Calculated properties

| Formula | Space group | System | Functional | Remark | Result |
|---|---|---|---|---|---|
| tetragonal HfSiO4 | I4_1/amd, no. 141 | complex formed by a phosphorus substitutional on silicon and an yttrium substitutional on hafnium | PBE0 | some electrons of P_Si–Y_Hf(-4) may be the host's own; P_Si–Y_Hf(-4) may not be converged; some electrons of P_Si(-3) may be the host's own | pairing energy (P_Si (q = -3) + Y_Hf (q = -1) → (P_Si-Y_Hf) (q = -4), energy released on pairing) -0.63 eV |
| ZnO | - | complex formed by a nitrogen substitutional on oxygen and an oxygen monovacancy | DFT-HSE06 | the host may rearrange around N_O(+3) | pairing energy (Fermi energy at the valence band edge, energy released on pairing) -1.24 eV |